First-principles data

Mg-Nb-Rh-Zn compound MgNbRhZn [F-43m] | r2SCAN | calculated Eg: 0.8 eV